DFT results

Formula & Symmetry & System & Functional & Result & experimental value \\
\hline
Ta$_3$AlC$_2$ MAX phase & - & Zr replacing Ta (3-fold site), Zr doping level: 16.7% & r²SCAN & lattice constant a 3.138 Å; lattice constant c 19.22 Å; mean distance from the doped site to its 3 nearest neighbours 2.250 Å; change in volume per atom 3.168 % & - \\
tetragonal stannic oxide & I4/m, tetragonal & - & PBEsol & lattice constant a 10.69 Å; lattice constant c 3.202 Å & - \\
orthorhombic O6 Pb1 Sr1 Ti2 & Pmm2, orthorhombic & N replacing O (site 4 of 4), N doping level: 8.33% & PBE & lattice constant a 3.789 Å; lattice constant b 7.668 Å; lattice constant c 4.836 Å; mean distance from the doped site to its 2 nearest neighbours 1.974 Å; change in volume per atom 1.110 % & - \\
rhombohedral C3 Hf1 Nb2 Ta1 & R3m, rhombohedral & - & PBE & lattice constant a 3.170 Å; lattice constant c 31.07 Å; density 10.71 g/cm³; mean distance to the nearest neighbour 2.221 Å; shortest distance between two atoms 2.172 Å & - \\
trigonal Co1 Fe1 Si1 & P$\bar{3}$m1, trigonal & -1.2% biaxial strain in the (0001) plane, indexed on the ordered cell & PBE & lattice constant a 3.898 Å; lattice constant c 4.906 Å & - \\
WMoS3Se & P3m1 & Bi substituting for Se, 1 in 4 & PBE+D3(BJ) & lattice constant a 3.184 Å; lattice constant c 12.50 Å; mean distance from the doped site to its 3 nearest neighbours 2.870 Å; change in volume per atom 2.047 % & - \\
monoclinic Al1 As2 Ga3 P2 & Pm, monoclinic & - & PBE & lattice constant a 6.524 Å; lattice constant b 3.965 Å; lattice constant c 6.868 Å; density 4.187 g/cm³; mean distance to the nearest neighbour 2.407 Å; β of the conventional cell 90.02 ° & - \\
TlSe-type indium(II) telluride & - & - & r²SCAN & lattice constant a 8.601 Å; lattice constant c 7.211 Å & a = 8.44, c = 7.2 Å (tetragonal) \\
monoclinic Al2 Ga1 & C2/m, monoclinic & - & PBE & lattice constant a 14.90 Å; lattice constant b 2.968 Å; lattice constant c 4.890 Å; density 3.979 g/cm³; mean distance to the nearest neighbour 2.852 Å; β of the conventional cell 107.3 ° & - \\
monoclinic S3 Sb4 Te3 & Cm, monoclinic & - & PBE+D3(BJ) & lattice constant a 19.34 Å; lattice constant b 4.074 Å; lattice constant c 7.045 Å; density 5.825 g/cm³; mean distance to the nearest neighbour 2.835 Å; β of the conventional cell 97.17 ° & - \\
2H-carborundum & - & N replacing C, 1-in-18 doping, with +1.5% equibiaxial strain parallel to (0001) & PBE & lattice constant a 3.136 Å; lattice constant c 5.047 Å; mean distance from the doped site to its 4 nearest neighbours 1.940 Å; change in volume per atom -0.500 % & - \\
C3 Hf1 Ta2 & - & (001)-oriented slab, thickness ≈ 10 Å, indexed as {110} in the underlying cubic cell & PBE & lattice constant a 3.200 Å; lattice constant b 4.530 Å; mean distance to the nearest neighbour 2.212 Å; height between the outermost atoms 8.090 Å & - \\